Crystal  Symmetry  System  Functional  Remark  Result
monoclinic Sn3Ge5Se2Te6  Cm  Sb replacing Te (site 1 of 6), 1 in 18  LDA  -  substitution energy E_sub 0.7 eV
cubic Cs2NaTiCl6  Fm-3m  -  LDA  doubtful: it includes the strain energy of another functional's geometry  formation enthalpy -2.2 eV per atom
triclinic InAlSe2  P-1  -  PET-MAD-S 1.6 (machine-learned potential)  without LO-TO splitting  highest-frequency Γ mode without LO–TO splitting 429 1/cm
monoclinic silicon disulfide  P21/c  -  TASK  -  calculated width of the largest electronic gap close to E_F 4.214 eV; calculated occupied-unoccupied gap 4.214 eV
monoclinic NaPSe3(010) surface  C2/m  7.7 Å film  r2SCAN  -  surface formation energy 0.2 J/m2
hexagonal LiSrP(11-20) surface  P63/mmc  4.3 Å film  rVV10  -  CBM depth below vacuum 2.5 eV
tetragonal ScCu5Sn2  P4/mmm  Hf replacing Sc, 1 in 4  r2SCAN+SOC  -  substitution energy E_sub 0.6 eV
Rb3Na2AuSb2  R-3m  Sn substituting for Sb, 1 in 8  r2SCAN  -  total spin magnetic moment of the cell 1 μB; largest atomic spin magnetic moment 0.190 μB
ZrTaMo2S8  Pmm2  Bi substituting for Mo (site 1 of 2), 1 in 4  r2SCAN+D3(BJ)  -  substitution energy E_sub 3.9 eV
rhombohedral KIrS2  R-3m  -  HSEsol  -  calculated bandgap energy 2.2 eV
trigonal Sc7Hf2  P-31m  neutral vacancy on the Sc sublattice (next to 6 Hf and 6 Sc), 27-atom cell  rev-vdW-DF2  -  N(E) within ~0.4 eV of E_F 1.628 states/eV per atom
zinc-blende GaN  F-43m  neutral N interstitial, 32-atom cell  PBEsol+D3(BJ)  -  total spin magnetic moment of the cell 1.049 μB; largest atomic spin magnetic moment 0.399 μB